Simulation summary

Within PBEsol, SnGe (P6$_{3}$mc) is found to have an isotropic shear modulus μ (Hill approximation) of 29.43 GPa, an isotropic Young's modulus in the Voigt–Reuss–Hill (VRH) scheme of 74.49 GPa, a relative total energy (Pmma phase taken as zero) of -15.58 meV/atom, a Poisson's ratio (Voigt–Reuss–Hill average) of 0.265, a theoretical Vickers hardness (H$_{v}$, empirical model) of 4.444 GPa and an isotropic aggregate V$_{P}$ of 4.086 km s⁻¹.
Sb3GaP4 (Cm) was studied in PBEsol, where its isotropic shear modulus μ (Hill approximation) equals 29.01 GPa, its isotropic Young's modulus in the Voigt–Reuss–Hill (VRH) scheme equals 69.55 GPa, its Poisson's ratio (Voigt–Reuss–Hill average) equals 0.199, its isotropic aggregate V$_{P}$ equals 3.763 km s⁻¹, its S-wave velocity of the polycrystalline material equals 2.307 km s⁻¹ and its Debye temperature derived from elastic moduli equals 273.6 K.
Within LDA, Ba$_{4}$ICl$_{7}$ (Pm) is found to have an isotropic shear modulus μ (Hill approximation) of 15.26 GPa, an isotropic Young's modulus in the Voigt–Reuss–Hill (VRH) scheme of 40.67 GPa, a Poisson's ratio (Voigt–Reuss–Hill average) of 0.333, an isotropic aggregate V$_{P}$ of 3.666 km s⁻¹ and a S-wave velocity of the polycrystalline material of 1.834 km s⁻¹.
V$_{2}$WTa (Fm$\bar{3}$m) was studied in PET-OMat-S (machine-learned potential), where its isotropic shear modulus μ (Hill approximation) equals 29.02 GPa, its isotropic Young's modulus in the Voigt–Reuss–Hill (VRH) scheme equals 83.06 GPa, its elastic stiffness coefficient c$_{11}$ equals 259.6 GPa, its elastic stiffness coefficient c$_{12}$ equals 171.0 GPa, its elastic stiffness coefficient c$_{44}$ equals 21.73 GPa and its Poisson's ratio (Voigt–Reuss–Hill average) equals 0.431.
InSb (indium antimonide) (F$\bar{4}$3m) (on the lattice of GaSb) was studied in PBEsol+D3(BJ), where its isotropic shear modulus μ (Hill approximation) equals 14.90 GPa, its isotropic Young's modulus in the Voigt–Reuss–Hill (VRH) scheme equals 42.74 GPa, its elastic stiffness coefficient c$_{11}$ equals 120.1 GPa, its elastic stiffness coefficient c$_{12}$ equals 102.7 GPa and its elastic stiffness coefficient c$_{44}$ equals 21.40 GPa. In the lab, unstrained InSb (F-43m) shows a shear modulus of 23 GPa (isotropic average) and a C12 of 36.45 GPa (300 K, ultrasound). In the lab, unstrained InSb (cubic, F-43m) shows a C44 of 30.2 GPa (single crystal, 298 K). In the lab, unstrained InSb (zincblende, F-43m) shows a Young's modulus of 61.9 GPa (isotropic polycrystal average) and a C11 of 67 GPa (single crystal, 298 K, adiabatic).
Au$_{3}$Ag$_{3}$Sn$_{2}$ (Amm2) was studied in MACE-MPA-0 (machine-learned potential), where its isotropic shear modulus μ (Hill approximation) equals 12.14 GPa and its isotropic Young's modulus in the Voigt–Reuss–Hill (VRH) scheme equals 34.56 GPa.
Within PET-OMAD-S (machine-learned potential), Sn5Sb (Cm) is found to have an isotropic shear modulus μ (Hill approximation) of 18.71 GPa and an isotropic Young's modulus in the Voigt–Reuss–Hill (VRH) scheme of 50.23 GPa.
Within MACE-MPA-0 (machine-learned potential), NiAgIn$_{2}$ (P2/m) is found to have an isotropic shear modulus μ (Hill approximation) of 30.50 GPa, an isotropic Young's modulus in the Voigt–Reuss–Hill (VRH) scheme of 80.32 GPa, a Poisson's ratio (Voigt–Reuss–Hill average) of 0.317, an isotropic aggregate V$_{P}$ of 3.758 km s⁻¹, a S-wave velocity of the polycrystalline material of 1.946 km s⁻¹ and a Debye temperature derived from elastic moduli of 237.2 K.
Within PET-OMat-S (machine-learned potential), Zn$_{4}$TeSe$_{3}$ (P$\bar{4}$3m) is found to have an isotropic shear modulus μ (Hill approximation) of 25.77 GPa, an isotropic Young's modulus in the Voigt–Reuss–Hill (VRH) scheme of 66.25 GPa, an elastic stiffness coefficient c$_{11}$ of 73.17 GPa, an elastic stiffness coefficient c$_{12}$ of 40.55 GPa and an elastic stiffness coefficient c$_{44}$ of 35.02 GPa.
CSi$_{7}$ (P$\bar{4}$m2) was studied in PBE (remark: doubtful: the k-mesh, or the interpolation on it, may be too coarse), where its isotropic shear modulus μ (Hill approximation) equals 55.44 GPa, its isotropic Young's modulus in the Voigt–Reuss–Hill (VRH) scheme equals 140.6 GPa, its elastic stiffness coefficient c$_{11}$ equals 149.5 GPa, its elastic stiffness coefficient c$_{12}$ equals 85.16 GPa, its Poisson's ratio (Voigt–Reuss–Hill average) equals 0.268 and its theoretical Vickers hardness (H$_{v}$, empirical model) equals 8.371 GPa.
Within PET-OMat-S (machine-learned potential), Ge$_{9}$Si (I$\bar{4}$m2) is found to have an isotropic shear modulus μ (Hill approximation) of 44.20 GPa, an isotropic Young's modulus in the Voigt–Reuss–Hill (VRH) scheme of 105.8 GPa, an elastic stiffness coefficient c$_{11}$ of 123.8 GPa, an elastic stiffness coefficient c$_{12}$ of 14.21 GPa, an elastic stiffness coefficient c$_{13}$ of 36.76 GPa and an elastic stiffness coefficient c$_{33}$ of 100.5 GPa.
LuH2 (Fm-3m) (on the lattice of LaH2) was studied in PET-OMat-S (machine-learned potential), where its isotropic shear modulus μ (Hill approximation) equals 29.39 GPa, its isotropic Young's modulus in the Voigt–Reuss–Hill (VRH) scheme equals 57.68 GPa, its elastic stiffness coefficient c$_{11}$ equals 56.20 GPa, its elastic stiffness coefficient c$_{12}$ equals -0.30 GPa, its elastic stiffness coefficient c$_{44}$ equals 30.18 GPa and its Poisson's ratio (Voigt–Reuss–Hill average) equals -0.019.
Li3LaPSb (P3m1) was studied in SevenNet-0 (machine-learned potential), where its isotropic shear modulus μ (Hill approximation) equals 22.75 GPa, its isotropic Young's modulus in the Voigt–Reuss–Hill (VRH) scheme equals 59.32 GPa, its elastic stiffness coefficient c$_{11}$ equals 91.17 GPa, its elastic stiffness coefficient c$_{12}$ equals 30.52 GPa, its elastic stiffness coefficient c$_{13}$ equals 31.71 GPa and its elastic stiffness coefficient c$_{33}$ equals 82.93 GPa.
Within optB88-vdW, MoSSe (P$\bar{3}$m1) is found to have an isotropic shear modulus μ (Hill approximation) of 32.11 GPa, an isotropic Young's modulus in the Voigt–Reuss–Hill (VRH) scheme of 79.64 GPa, an elastic stiffness coefficient c$_{11}$ of 185.9 GPa, an elastic stiffness coefficient c$_{12}$ of 48.98 GPa and an elastic stiffness coefficient c$_{13}$ of 11.65 GPa.
Within MACE-MPA-0+D3(BJ) (machine-learned potential), YLuTa$_{2}$O$_{8}$ (P2) is found to have an isotropic shear modulus μ (Hill approximation) of 62.66 GPa, an isotropic Young's modulus in the Voigt–Reuss–Hill (VRH) scheme of 162.8 GPa, a Poisson's ratio (Voigt–Reuss–Hill average) of 0.299, an isotropic aggregate V$_{P}$ of 5.040 km s⁻¹, a S-wave velocity of the polycrystalline material of 2.698 km s⁻¹ and a Debye temperature derived from elastic moduli of 390.6 K.
Within MACE-MPA-0 (machine-learned potential), GaBNSb (P3m1) is found to have an isotropic shear modulus μ (Hill approximation) of 26.15 GPa, an isotropic Young's modulus in the Voigt–Reuss–Hill (VRH) scheme of 68.50 GPa, an elastic stiffness coefficient c$_{11}$ of 83.98 GPa, an elastic stiffness coefficient c$_{12}$ of 32.95 GPa, an elastic stiffness coefficient c$_{13}$ of 43.08 GPa and an elastic stiffness coefficient c$_{33}$ of 162.9 GPa.
TlIn$_{2}$P$_{3}$ (P3m1) was studied in SevenNet-l3i5 (machine-learned potential), where its isotropic shear modulus μ (Hill approximation) equals 31.67 GPa, its isotropic Young's modulus in the Voigt–Reuss–Hill (VRH) scheme equals 78.58 GPa, its elastic stiffness coefficient c$_{11}$ equals 98.54 GPa, its elastic stiffness coefficient c$_{12}$ equals 31.15 GPa, its elastic stiffness coefficient c$_{13}$ equals 24.82 GPa and its elastic stiffness coefficient c$_{33}$ equals 96.03 GPa.
MgNiF$_{4}$ (Cmmm) was studied in PBEsol, where its isotropic shear modulus μ (Hill approximation) equals 46.20 GPa, its isotropic Young's modulus in the Voigt–Reuss–Hill (VRH) scheme equals 121.9 GPa, its largest single-site spin moment (m$_{max}$) equals 1.686 μB, its Poisson's ratio (Voigt–Reuss–Hill average) equals 0.319, its isotropic aggregate V$_{P}$ equals 6.573 km s⁻¹ and its S-wave velocity of the polycrystalline material equals 3.388 km s⁻¹.
HfSn$_{3}$S$_{3}$Se$_{5}$ (Pm) was studied in PET-OMat-S+D3(BJ) (machine-learned potential), where its isotropic shear modulus μ (Hill approximation) equals 17.83 GPa, its isotropic Young's modulus in the Voigt–Reuss–Hill (VRH) scheme equals 45.46 GPa and its Poisson's ratio (Voigt–Reuss–Hill average) equals 0.275.
Within MACE-MPA-0 (machine-learned potential), ScZnAlO$_{4}$ (R3m) is found to have an isotropic shear modulus μ (Hill approximation) of 22.38 GPa, an isotropic Young's modulus in the Voigt–Reuss–Hill (VRH) scheme of 63.94 GPa, an elastic stiffness coefficient c$_{11}$ of 196.2 GPa, an elastic stiffness coefficient c$_{12}$ of 176.7 GPa, an elastic stiffness coefficient c$_{13}$ of 82.14 GPa and an elastic stiffness coefficient c$_{33}$ of 264.9 GPa.
Within SevenNet-0 (machine-learned potential), MgAg$_{4}$Sn (F$\bar{4}$3m) is found to have an isotropic shear modulus μ (Hill approximation) of 17.24 GPa, an isotropic Young's modulus in the Voigt–Reuss–Hill (VRH) scheme of 47.88 GPa, an elastic stiffness coefficient c$_{11}$ of 87.17 GPa, an elastic stiffness coefficient c$_{12}$ of 64.10 GPa and an elastic stiffness coefficient c$_{44}$ of 22.56 GPa.
Within PET-OMat-S (machine-learned potential), NbV$_{3}$C$_{4}$ (Pm$\bar{3}$m) is found to have an isotropic shear modulus μ (Hill approximation) of 188.1 GPa, an isotropic Young's modulus in the Voigt–Reuss–Hill (VRH) scheme of 458.4 GPa, an elastic stiffness coefficient c$_{11}$ of 573.2 GPa, an elastic stiffness coefficient c$_{12}$ of 120.5 GPa and an elastic stiffness coefficient c$_{44}$ of 166.2 GPa.
Within SevenNet-0 (machine-learned potential), TaVO$_{4}$ (Pmn2$_{1}$) is found to have an isotropic shear modulus μ (Hill approximation) of 55.53 GPa, an isotropic Young's modulus in the Voigt–Reuss–Hill (VRH) scheme of 145.8 GPa, a Poisson's ratio (Voigt–Reuss–Hill average) of 0.312, an isotropic aggregate V$_{P}$ of 5.392 km s⁻¹, a S-wave velocity of the polycrystalline material of 2.817 km s⁻¹ and a Debye temperature derived from elastic moduli of 413.2 K.
Within LDA, SnGeSeTe (R3m) is found to have an isotropic shear modulus μ (Hill approximation) of 30.13 GPa, an isotropic Young's modulus in the Voigt–Reuss–Hill (VRH) scheme of 74.09 GPa, an elastic stiffness coefficient c$_{11}$ of 101.8 GPa, an elastic stiffness coefficient c$_{12}$ of 23.56 GPa, an elastic stiffness coefficient c$_{13}$ of 29.79 GPa and an elastic stiffness coefficient c$_{33}$ of 55.22 GPa.